AgLuTe$_{2}$ (space group R-3m)
functional: DFT (r2SCAN)
formation energy: -0.95 eV/atom

ScAgV$_{2}$O$_{7}$ (space group C2)
functional: DFT (r2SCAN)
formation energy: -2.59 eV/atom

Ag2Tl (space group Cmcm)
functional: PET-OMAD-S (machine-learned potential)
formation energy: 0.09 eV/atom

Lu$_{3}$InO$_{6}$ (space group R-3)
functional: DFT (r2SCAN)
formation energy: -3.37 eV/atom

Ag8In3Sb (space group R3m)
functional: PET-MAD-S 1.6 (machine-learned potential)
formation energy: 0.07 eV/atom

MoPt$_{3}$Ni (space group C2/c)
functional: DFT (PBEsol)
formation energy: -0.26 eV/atom

Zr2PbC (space group P63/mmc)
functional: DFT (r2SCAN)
formation energy: -0.83 eV/atom

ordered LaP$_{0.8}$As$_{0.2}$ (space group Immm)
functional: DFT (PBEsol)
formation energy: -1.55 eV/atom

Ba$_{2}$WAuO$_{6}$ (space group C2/m)
functional: DFT (PBEsol)
formation energy: -2.17 eV/atom

Hf$_{4}$AuZnC$_{2}$ (space group P-6m2)
functional: DFT (PBEsol)
formation energy: -0.68 eV/atom

BaSrB2F10 (space group Imm2)
functional: DFT (PBEsol)
formation energy: -3.36 eV/atom

Hg$_{4}$Mg$_{3}$Se$_{2}$Te$_{5}$ (space group R3m)
functional: DFT (PBEsol)
formation energy: -0.48 eV/atom

As2Te5 (space group C2/m)
functional: r²SCAN+D3(BJ)
remark: doubtful: it includes the strain energy of another functional's geometry
formation energy: 0.06 eV/atom

BaAgGa$_{3}$ (space group I4mm)
functional: BLYP
remark: doubtful: it includes the strain energy of another functional's geometry
formation energy: -0.31 eV/atom

Al$_{3}$Sb$_{2}$Se (space group Immm)
functional: PET-OMAD-S (machine-learned potential)
formation energy: -0.17 eV/atom

BiInF6 (space group R-3)
functional: RPA@r²SCAN
formation energy: -2.52 eV/atom